Simulation summary

Crystal & Case & Theory & Remark & Energy relative to AbA BcB stacking at 2 V/nm [meV per unit cell] \\
\hline
bilayer of MoSSe (S-Mo-Se from the bottom) on MoSSe (Se-Mo-S from the bottom) midway between AbA BcB and AbA CaC stacking & stacking read from the bottom up, capitals denote anions, perpendicular displacement field D/ε0, positive from bottom to top, ions clamped & r2SCAN+rVV10 & not checked against measurements & 15.16 \\